Computed values

RhPt2Bi4, (001) film, about 12 Å thick (on the ordered crystal's own axes) by HISS+SOC => theoretical bandgap 0.00 eV
Hg5S3Se2 in C2, (100) facet, thickness t = 4.7 Å by DFT-r2SCAN => theoretical bandgap 2.38 eV
CdHfF6, (001) film, about 8 Å thick by DFT-HSE06 => theoretical bandgap 7.58 eV
GaIn4AsSb4 in R3m, (11-20) facet, thickness t = 4.5 Å by HSEsol => theoretical bandgap 1.66 eV
Pt4Co, (10-11)-cut slab, thickness ≈ 7 Å, indexed as {733} in the underlying cubic cell, Ni substituted for the outermost Pt by DFT-PBEsol => theoretical bandgap 0.00 eV
Cd4Sr3BaSb4Br4 in Pm by DFT-PBEsol => theoretical bandgap 0.25 eV
SnGe3 in R-3, (10-10) facet, thickness t = 9.0 Å by DFT-HSE06 => theoretical bandgap 0.00 eV
Mo2P3As in Cm by BEEF-vdW => theoretical bandgap 0.00 eV
Zn2AuMg in I-4m2, (100) facet, thickness t = 12.2 Å by HSEsol+SOC => theoretical bandgap 0.00 eV
Au3Pd3V2 in Fmmm by HSEsol => theoretical bandgap 0.00 eV
Co2NbMg, (110)-cut slab, approximately 11 Å thick, with Ga on the outermost Mg sites by DFT-HSE06 => theoretical bandgap 0.00 eV
Al3Rh in P63/mmc, (0001) facet, thickness t = 15.5 Å by BLYP => theoretical bandgap 0.00 eV
Ga2Ir2LaSr in P-3m1 by DFT-HSE06 => theoretical bandgap 0.00 eV
Ag4ZnIn2 in C2/m by HSE12s => theoretical bandgap 0.00 eV
Mo2SeTe3 in P2/m by rVV10 => theoretical bandgap 0.56 eV
MoW2, (101)-cut slab, approximately 12 Å thick, {310} in cubic notation by MGGAC => theoretical bandgap 0.00 eV
RbAu2AsS4 in I222 by TPSS => theoretical bandgap 1.63 eV
Be2Si2AsP3 in C2 by DFT-HSE06 => theoretical bandgap 1.65 eV
CrHfP, (001)-cut slab, approximately 8 Å thick, with Zr on the outermost Hf sites by HISS => theoretical bandgap 0.00 eV
ZnCuIr2 in P4mm, (110) facet, thickness t = 7.7 Å by DFT (LDA) => theoretical bandgap 0.00 eV
TiFeSi in Pnma, (010) surface, 3.9 Å film by PBEsol+DMFT => theoretical bandgap 0.00 eV
BaSr3Sb2O in I4mm, (100) surface, 12.4 Å film by r2SCAN+D4 => theoretical bandgap 0.00 eV
IrCu, (110) film, about 8 Å thick ({110} on the underlying tetragonal axes), with Ru for the outermost Cu by DFT-HSE06 => theoretical bandgap 0.00 eV
Sn2Au3Mg8 in Cmmm, (010) facet, thickness t = 13.7 Å by TM => theoretical bandgap 0.00 eV